Computed values

CuMn2O6 (P-31m, #162) by r2SCAN+U+rVV10 -> formation energy -1.3 eV/atom
O32SnZr15 (P1, #1) by r2SCAN meta-GGA -> shear modulus 86 GPa, elastic modulus (E) 225 GPa
Bi2ILuO4 (P4/mmm, #123) by HSE06 hybrid DFT -> theoretical band-gap energy 2.2 eV
K2O4Te (I4/mmm, #139), no spin by r2SCAN meta-GGA -> theoretical band-gap energy 1.9 eV